r2SCAN0 run on orthorhombic Al3 As1 In1 P2 Sb1 (space group Amm2, orthorhombic) finished: energy of mixing from InAl3P2As2 and InAl3P2Sb2 in the Amm2 structure = 33.79 meV/atom